Simulation summary

MACE-MPA-0 (machine-learned potential) run on Rb2PbI4 (C2/m) finished: Hill-averaged shear modulus GH = 5.25 GPa, VRH Young's modulus = 13.69 GPa, Poisson's ratio (Voigt–Reuss–Hill average) = 0.303, longitudinal wave speed cL in a polycrystal = 2.070 km s⁻¹, polycrystalline transverse sound velocity = 1.101 km s⁻¹, Debye characteristic temperature from elastic data = 100.4 K
PBEsol run on MgSc2HfO6 (R-3) finished: Hill-averaged shear modulus GH = 73.64 GPa, VRH Young's modulus = 184.7 GPa, elastic constant C11 = 347.8 GPa, elastic constant C12 = 121.7 GPa, elastic constant C13 = 44.76 GPa
PET-MAD-S 1.6 (machine-learned potential) run on PbGe2 (P-3m1) finished: Hill-averaged shear modulus GH = 21.61 GPa, VRH Young's modulus = 56.37 GPa, elastic constant C11 = 81.99 GPa, elastic constant C12 = 32.78 GPa, elastic constant C13 = 30.37 GPa, elastic constant C33 = 80.60 GPa
MACE-MPA-0 (machine-learned potential) run on CdHg2ZnTeS3 (Cm) finished: Hill-averaged shear modulus GH = 15.11 GPa, VRH Young's modulus = 40.65 GPa, largest normal-mode wavenumber at the simulation cell's Brillouin-zone center = 262.0 cm⁻¹, ΔH_mix relative to CdHg2ZnTe4 (Cm) and CdHg2ZnS4 (Cm) = 53.69 meV per atom, Poisson's ratio (Voigt–Reuss–Hill average) = 0.345, longitudinal wave speed cL in a polycrystal = 3.240 km s⁻¹